Calculated properties

Calculations on TaAl3 (tantalum trialuminide) [I4/mmm, #139] (D022 structure, under a constant hydrostatic pressure of 4 GPa, in tension along [001], other stresses relaxed, stress and strain counted from the hydrostatic state) with r2SCAN yield a lateral strain ε_lat normal to the plane containing the load axis and [100] at 15% longitudinal tensile strain of -1.5 %.

With r2SCAN, we obtain for Sn (elemental tin) [I41/amd, #141] (white-tin-type structure, in tension along [001], other stresses relaxed) (remark: past the first instability in r2SCAN) a transverse strain ε_[100] under an applied tensile strain of 20% of -4.5 %.